Calculated properties

the gas-phase ion-pair formation e⁻ + MgCl(SMe) → MgCl⁺ + SMe⁻ + e⁻
functional: r2SCAN-D4//ωB97X-D3(BJ)
remark: not checked against measurements
thermochemical threshold energy at 0 K: 9.10 eV

gas-phase dissociative ionization e⁻ + SiH3(vinyl) → SiH3⁺ + C2H3 + 2 e⁻
functional: ωB97M-V//ωB97X-D3(BJ)
remark: not checked against measurements
thermochemical threshold energy at 0 K: 12.10 eV

dissociative electron ionisation of an isolated Ni(CO)3(N2) molecule into Ni(CO)3⁺, neutral N2 and 2 outgoing electrons
functional: B2GP-PLYP-D3(BJ)//ωB97X-D3(BJ)
remark: not checked against measurements; the double hybrid and the other functionals disagree
thermochemical threshold energy at 0 K: 10.27 eV

the gas-phase dissociative electron attachment e⁻ + WOI → WI + O⁻
functional: r2SCAN-D4//ωB97X-D3(BJ)
remark: not checked against measurements
thermochemical threshold energy at 0 K: 6.10 eV

the gas-phase dissociative electron attachment e⁻ + In(NEtMe)3 → In(NEtMe)2⁻ + NEtMe
functional: ωB97M-V//ωB97X-D3(BJ)
remark: not checked against measurements
thermochemical threshold energy at 0 K: 0.38 eV

gas-phase reaction e + GaH(NH3) → Ga(NH3) + H⁺ + 2e
functional: ωB97M-V//ωB97X-D3(BJ)
remark: not checked against measurements
thermochemical threshold energy at 0 K: 16.30 eV

gas-phase ion-pair formation e⁻ + SiMe3(NH2) → SiMe3⁺ + NH2⁻ + e⁻
functional: ωB97M-V//ωB97X-D3(BJ)
remark: not checked against measurements
thermochemical threshold energy at 0 K: 10.10 eV

gas-phase dissociative electron attachment e⁻ + IrMeF2 → IrMeF + F⁻
functional: CCSD(T)//ωB97X-D3(BJ)
remark: not checked against measurements; a ground state's spin is unsure
thermochemical threshold energy at 0 K: 1.17 eV